Simulation summary

We ran PBEsol on a 2D sheet of Mo2SeTe3 (+0.5% uniaxial strain in its plane, at right angles to a shortest lattice vector) (remark: doubtful) and found that its CBM depth below vacuum is 3.67 eV.